DFT results

Q: What does transition-state theory on rev-vdW-DF2//r2SCAN+rVV10 give for the reaction [C4H9S]* + MoO2Cl2 → Cl* + [C4H9S]MoO2Cl at a full inhibitor layer of butanethiol (bound by BuSH + OH* → C4H9S* + H2O; 5.2 per nm²) on a-InGaZnO4 (6.9 OH/nm²) (1.16 nm² slab cell, gas phase at 10 Pa) (remark: not checked against measurements; from a constrained structure, not a true saddle; one patch of a glass that a learned potential made; the slab has a lower form; the top may be a constrained point on the way into the layer; with estimated vibrations)?
A: The log₁₀ of the net reaction rate per surface site (s⁻¹) at 250 °C, side reactions ignored is -2.8, the log₁₀ of the net reaction rate per surface site (s⁻¹) at 400 °C, side reactions ignored is -2.3 and the log₁₀ of the net reaction rate per surface site (s⁻¹) at 550 °C, side reactions ignored is -1.9.

Task: estimate the r2SCAN+rVV10 in VASP result for CO on am-Al2O3 with a surface OH concentration of 7.2×10¹⁴ cm⁻² (molecularly adsorbed at 0.90 per nm²) (remark: not checked against measurements; one small patch, and a learned potential made the glass; the surface is metastable, as it has a lower form).
Answer: E_ads (negative for stable adsorption) -0.41 eV

Q: What does HSE06-D3//r2SCAN+rVV10 give for SiMe3(OMe) adsorbed on fluorinated monoclinic HfO2(-111), with 18.3 F per nm² (coverage 0.76 per nm², intact) (remark: not checked against measurements; the surface is metastable, as it has a lower form; a bond of the surface opens)?
A: The E_ads (negative for stable adsorption) is -1.27 eV.

Q: What does detailed balance with unit sticking on r2SCAN+rVV10//rev-vdW-DF2 give for cyclo[CH(CH2CH3)CH2CH2CH2CH2CH2]* on Mo(111) (remark: the same calculation in rev-vdW-DF2 missed its lab check on binding energies)?
A: The base-10 logarithm of the desorption rate constant in s⁻¹ at 200 °C is 6.8, the base-10 logarithm of the desorption rate constant in s⁻¹ at 300 °C is 8.5 and the base-10 logarithm of the desorption rate constant in s⁻¹ at 400 °C is 9.6.

Task: estimate the rev-vdW-DF2 result for Ti(N(CH3)2)3(NH3)Cp adsorbed on N/Ti-terminated TiN(100).
Answer: minimum adsorbate–surface Ti–N distance 2.07 Å, d_min(Ti_ads-Ti_surf) 2.93 Å, minimum adsorbate–surface N–Ti distance 2.14 Å, length of the longest Ti-N bond within the adsorbed species 2.54 Å, length of the longest C-N bond within the adsorbed species 1.47 Å and max. C-C bond length (adsorbate) 1.43 Å

Q: What does LC-ωPBE-D3(BJ)/SMD//B3LYP-D4 give for Si–Si bond breaking by F⁻ attack on Si(OH)F2-SiH3 in water (cluster model for Si) (1 M etchant, 3 more waters treated explicitly, associative channel) (remark: this method missed its lab check)?
A: The overall free-energy barrier ΔG‡ (25 °C, largest climb from the reactants or any earlier minimum) is 91.0 kJ/mol and the log10 of the per-bond transition state theory rate in s⁻¹ at 25 °C in 1 M etchant is -3.1.

Task: estimate the r2SCAN+rVV10 result for the reaction ZrCl4 → ZrCl3* + Cl* at a full inhibitor layer of butanethiol (bound by BuSH → C4H9* + S* + ½ H2; 2.7 per nm²) on bare tungsten(110) (supercell area of 1.48 nm²) (remark: the inhibitors move aside, over an unknown barrier).
Answer: length of the reacting Zr–Cl bond in the transition-state structure 3.07 Å, length of the reacting Zr–W bond in the transition-state structure 3.12 Å and length of the reacting Cl–W bond in the transition-state structure 2.49 Å

Q: What does LAK on r2SCAN geometries give for a Zn atom (neighbours O at 1.94, 1.94 and 1.96 Å; nearest metal Zn at 2.57 Å; 1.88 Å from the defect) at an O vacancy (charge +1; the missing O was bonded to 1 In, 1 Ga and 2 Zn; nearest metals Zn at 1.9 Å, Zn at 1.9 Å, Ga at 2.0 Å, In at 2.4 Å and In at 3.3 Å) in amorphous In-Ga-Zn oxide (In:Ga:Zn = 2:3:1) (remark: not checked against measurements; a learned potential made the glass; the structure isn't a minimum in HSE06; the isotropic part lacks core polarization; this form is never the stable one in HSE06)?
A: The zinc-67 isotropic hyperfine constant is 228 MHz, the principal ⁶⁷Zn hyperfine coupling constant of smallest magnitude is 215 MHz, the intermediate-magnitude principal component of the zinc-67 hyperfine interaction is 219 MHz and the largest-magnitude principal component of the zinc-67 hyperfine interaction is 251 MHz.

Task: estimate the ωB97M-V/SMD//B3LYP-D4 result for the aqueous cleavage of the Si-O bond of Si(OSiH3)(OH)2-OSiH3 (a cluster model of SiO2) by H2O2 (keeping its O-O bond) (3 further explicit waters, etchant at 1 mol/L, associative path) (remark: this method missed its lab check).
Answer: E_elec(RC) rel. to isolated reactants -44.5 kJ/mol, electronic energy of TS1 (Si–O bond formation and H transfer) relative to the separated reactants 4.9 kJ/mol, electronic energy of intermediate 1 (adduct) referenced to the infinitely separated reactants 3.4 kJ/mol, electronic energy of the second saddle point (H transfer) relative to the separated-reactant asymptote 16.7 kJ/mol, INT2 (adduct) electronic energy relative to infinitely separated reactants 9.9 kJ/mol and electronic energy change from the separated reactants to transition state 3 (Si-O bond dissociation) 14.9 kJ/mol

Q: What does scalar-relativistic r2SCAN give for a pair of neutral N and Rh atoms in vacuum (lowest-energy electronic solution found)?
A: The energy of the second-lowest electron configuration found relative to the lowest at r = 0.5 Å is 0.29 eV, the energy of the second-lowest electron configuration found relative to the lowest at r = 0.6 Å is 0.12 eV, the energy of the second-lowest electron configuration found relative to the lowest at r = 0.7 Å is 0.51 eV, the energy of the second-lowest electron configuration found relative to the lowest at r = 0.8 Å is 0.71 eV, the energy of the second-lowest electron configuration found relative to the lowest at r = 0.9 Å is 0.82 eV and the energy of the second-lowest electron configuration found relative to the lowest at r = 1 Å is 0.83 eV.

Q: What does r2SCAN+rVV10 give for a surface Ru atom (bonded to H and 9 Ru, and to Se of the adsorbate; 0.1 Å above the adsorbate-free surface's top heavy atom; one of 2 alike) beside reacted H2Se (split into Se (on Ru) and 2 × H (on Ru)) on bare Ru(0001) (coverage 0.99 per nm²) (remark: other products may be lower)?
A: The interatomic distance between bonded Ru and H atoms is 1.83 Å, the Ru-Ru bond length (min) is 2.62 Å, the d_max(Ru–Ru) is 2.77 Å and the Ru–Se bond length to the adsorbate is 2.45 Å.

Task: estimate the PBE0-D3(BJ) on r2SCAN+rVV10 geometries result for the reaction Si-O + H2O → Si-OH + H-O of one molecule with one Si-O bond in a-HfSiO4 (avg. over 3 typical bond sites) (remark: barely checked against measurements; a learned potential made the glass; probably about 0.2 eV too low, to judge by coupled cluster on molecules; the search is unsure in glasses with a metal; at some sites the attacked bond doesn't fully break; at some sites it includes the molecule's move from another atom, where it may react more easily).
Answer: reaction barrier measured from the molecule's most stable state beside the bond 1.89 eV

Task: estimate the BEEF-vdW + harmonic transition-state theory on rescaled rev-vdW-DF2 geometries and vibrations result for outward migration of nitrogen at the aluminum-terminated θ-CuAl2(001) surface (nitrogen overlayer of 5.5 atoms/nm² (4 per cell), most loosely bound atom migrating from its most stable interstitial site in the top 2.15 Å to its most stable adsorption site, others left adsorbed) (remark: not checked against measurements; a whole plane shifted sideways, so it may depend on the slab's size; the saddle leads to a state with a displaced host atom).
Answer: log10 k (k in s⁻¹) at 200 °C 2.7, log10 k (k in s⁻¹) at 300 °C 4.5 and log10 k (k in s⁻¹) at 400 °C 5.8

Task: estimate the r2SCAN ΔSCF on r2SCAN+rVV10 geometries result for a C atom (in a molecule with no bond to the surface; bonded to 3 H and C; one of 2 alike) of intact adsorbed 3-hexyne on α-cristobalite SiO2(101) with 4.9 single silanols per nm² (coverage 0.61 per nm²) (remark: its lab check passed, but had no case like this).
Answer: C 1s core-level binding energy (CLBE, from the surface's pre-adsorption vacuum level, aligned to one measured peak) 290.14 eV

Q: What does HSE give for V_O + 2 F near the a-Al2O3/a-InGaZn4O7 interface (5.2 Å into the a-Al2O3 from interface 1) (remark: one site in one model; a nearby site is lower; a lower state of another sort isn't counted; includes a wider rearrangement of the stack; a lower structure may be missing; not checked against measurements)?
A: The reaction energy of passivation with F2 as the atomic reservoir, E_F at midgap of amorphous InGaZn4O7 (negative if exothermic) is -4.83 eV and the ΔE_rxn for passivation from 2 HF releasing H2 (exothermic negative), at mid-gap E_F of amorphous InGaZn4O7 is 0.98 eV.

Task: estimate the rev-vdW-DF2 result for the reaction Al(N(CH3)3)* → Al* + N(CH3)3* on Ir(111) (remark: this method missed its lab check).
Answer: intrinsic activation energy of the surface step, from the adsorbed reactant 1.33 eV

Q: What does PBE0-D3(BJ) give for the gas-phase reaction IrCp(C2H4)2 → IrCp(C2H4) + C2H4?
A: The shortest Ir-C distance to the leaving group in the reactant geometry is 2.101 Å, the longest Ir-C(leaving ligand) distance in the reactant geometry is 2.108 Å, the Σ(Wiberg-Mayer bond orders) to the leaving ligand is 1.17, the Q_Bader(L), L = leaving ligand, reactant geometry is -0.20 e and the electronic dissociation energy to frozen fragments is 343 kJ/mol.

Task: estimate the r2SCAN ΔSCF on r2SCAN+rVV10 geometries result for a Si atom (in SiH; bonded to H, and to 3 Co of the surface) of reacted SiH2I2 (split into SiH (on Co), H (on Co) and 2 × I (on Co)) on clean (0001) surface of cobalt (adsorbate coverage of 1.19 per nm²) (remark: not checked against measurements; other products may be lower).
Answer: Si 2p3/2 core-level shift (CLS) referenced to Si with 2 H and 2 I neighbors in the free SiH2I2 molecule, with the adsorbate-free substrate's work function added -4.16 eV, initial-state contribution to the Si 2p3/2 core-level shift relative to Si bonded to 2 H and 2 I in gas-phase SiH2I2, after adding the work function of the adsorbate-free surface -0.76 eV and final-state (screening) part of the Si 2p3/2 shift (relative to Si bonded to 2 H and 2 I in gaseous SiH2I2, after adding the adsorbate-free surface's work function) -3.40 eV

Q: What does rev-vdW-DF2 on r2SCAN+rVV10 geometries give for the reaction Si-CH3 + H2 → Si-H + CH4 of one molecule with one Si-CH3 bond in amorphous organosilicate dielectric (SiCOH) containing one -CH3 group per silicon atom (simulated as Si22C22O33H66) (scission of a representative 1.84 Å bond, with 3 O and 1 C around the attacked silicon and 3 H and 1 Si around the leaving carbon, whose other bonds lie 110°, 111° and 113° from it) (remark: not checked against measurements; the glass is a bond-switching model)?
A: The pre-reaction complex (PRC) formation energy from the free gas molecule and the empty glass host is 0.01 eV.

Task: estimate the r2SCAN+rVV10 result for a surface Si atom (bonded to H and 3 Si; 0.3 Å below the adsorbate-free surface's top heavy atom) beside reacted SiH3(NiPr2) (split into C6H16NSi (on Si) and H (on Si)) on clean Si(100)-p(2×2) with buckled dimers (adsorbate coverage of 0.85 per nm²) (remark: other products may be lower).
Answer: interatomic distance between bonded Si and H atoms 1.50 Å, Si-Si bond length (min) 2.36 Å and d_max(Si–Si) 2.44 Å

Task: estimate the r2SCAN+rVV10 result for ZrCl4 adsorbed on hydroxylated bixbyite Y2O3(111), with 3.1 bridging OH per nm² (coverage 0.52 per nm², intact) (remark: at best metastable, as a reacted form is lower in r2SCAN+rVV10; a bond of the surface opens).
Answer: shortest Cl-Y bond length between adsorbate and surface 2.91 Å, shortest Zr-O bond length between adsorbate and surface 2.02 Å, shortest hydrogen bond donated by surface O-H groups, H···Cl distance 2.39 Å and largest change in Zr–Cl bond distance upon adsorption 0.288 Å

Q: What does r2SCAN+rVV10//PBE0-D3(BJ) give for the gas-phase reaction NbI5 → NbI4 + I (remark: not checked against measurements)?
A: The enthalpy of reaction at 298 K is 146.8 kJ/mol.

Q: What does GGA-PBEsol give for the migration of a lattice Al atom into a neighboring V_Al site in Al2Ti in Cmmm (initial site Al 2d, final site Al 4j, 2.86 Å apart, fractional Δr = (0.5, -0.17, 0), lattice parameter a smaller than b) (remark: not checked against measurements)?
A: The forward hop barrier is 1.01 eV and the energy barrier for the reverse jump is 1.52 eV.

Task: estimate the HSE result for a substitutional germanium impurity at the niobium site in zeta-diniobium pentoxide (remark: not checked against measurements).
Answer: upper limit of the stable charge-state range 1 e and lowest stable charge state -1 e

Q: What does r2SCAN on PBEsol geometries give for C atoms randomly occupying interstitial sites in nickel monoaluminide (NiAl) in Pm-3m (6.1 defects/100 lattice sites, MLIP-chosen starting site) (remark: the interstitials may not be on their most stable site; many interstitials left their starting site)?
A: The approximate Ni share of the projected DOS at the Fermi level is 88 %, the approximate Al share of the projected DOS at the Fermi level is 8 % and the approximate C share of the projected DOS at the Fermi level is 4 %.

Task: estimate the HSE result for a gallium-site vacancy in zincblende gallium monophosphide (charge -2, spin 1/2, about C3v symmetry, nucleus: P with 3 Ga at 2.35 to 2.36 Å, with the most spin) (remark: the isotropic part lacks core polarization).
Answer: ³¹P isotropic hyperfine interaction a_iso 487 MHz and ³¹P anisotropic hyperfine coupling constant b (A∥ = a + 2b) 213 MHz

Task: estimate the r2SCAN-D4//ωB97X-D3(BJ) result for the gas-phase ion-pair formation e⁻ + InCl2(NMe3) → InCl2⁻ + NMe3⁺ + e⁻ (remark: not checked against measurements).
Answer: thermodynamic threshold (T = 0 K) 5.41 eV

Task: estimate the optB88-vdW//rev-vdW-DF2 result for SiIOCH(CH2N(CH3)2)(CH3)* → SiOCH(CH2N(CH3)2)(CH3)* + I* on the Si-terminated NiSi2(111) surface (remark: not checked against measurements).
Answer: ΔE_rxn (species adsorbed separately) -0.14 eV

Task: estimate the r2SCAN+rVV10 result for the band of the rock of NH2 bonded to Si (the highest in wavenumber of 3 such; one mode per cell) at the reacting site after the step N-H* + Hf(NMe2)4 → N-Hf(NMe2)3* + HNMe2 on β-Si3N4(0001) with 6.0 NH2/nm² and 6.0 NH/nm² (simulation cell of 1.5 nm²) (remark: such values missed their lab check in r2SCAN+rVV10; the product may have lower forms).
Answer: band position (harmonic approximation) 924 cm-1

Q: What does PBEsol + Boltzmann transport with a constant mean free path give for NbPRu in Pnma (crystal structure from r2SCAN, cell edges b, a, c in order of increasing length) (remark: the same calculation in r2SCAN missed its lab check; so anisotropic that a polycrystal's value can lie far from the mean)?
A: The ordinary R_H (B ∥ a, B → 0, 295 K) is 10.1 ×10⁻¹⁰ m³/C, the ordinary Hall effect (OHE) coefficient in a weak b-axis magnetic field at 295 K (negative for electrons) is -6.38 ×10⁻¹⁰ m³/C, the 295 K low-field ordinary Hall coefficient (B along c, electrons negative, holes positive) is -7.38 ×10⁻¹⁰ m³/C and the orientation-averaged normal Hall coefficient at 295 K (low field, negative for n-type conduction) is -1.22 ×10⁻¹⁰ m³/C.

Task: estimate the HSE06-D3(BJ)//r2SCAN+rVV10 result for the etch step (*Ge)SiHF2 + HCl(g) → *GeH + SiHClF2(g) (HCl breaking the last Si-Ge back bond) on H-covered Ge(111) with one adatom bound to each topmost Ge (in-plane cell area of 1.25 nm²) (remark: its k-points omit Γ, so the gap may be too wide).
Answer: computed initial thin-slab band gap including surface states 1.82 eV, highest occupied level of the slab relative to the vacuum level before reaction -5.07 eV, slab conduction band minimum (CBM) including surface states, relative to vacuum, before reaction -3.26 eV, computed thin-slab energy gap at the reaction saddle point, taking surface states into account 1.82 eV, computed gap between the highest occupied and lowest unoccupied levels of the thin slab, surface states included, after the step and loss of any gaseous product 1.82 eV and position of the slab's highest occupied electronic level after the step and loss of any gaseous product (vacuum level set to zero) -4.87 eV

Task: estimate the RPBE//r2SCAN+rVV10 result for the ligand transfer O* + BF3 → O-BF2* + F*, which hands F to a top Mo atom (originally bonded to 6 O) on clean α-MoO3(010) (cell area 1.29 nm²) (remark: not checked against measurements; the slab may be too thin).
Answer: E_ads of the reactant prior to reaction (more negative = stronger binding) 0.23 eV